Q: What does r2SCAN give for GeSi2O6 (space group C222) (+1.6% biaxial strain in the (001) plane, other dimensions held)?
A: The electron band mass is 0.53 m_e.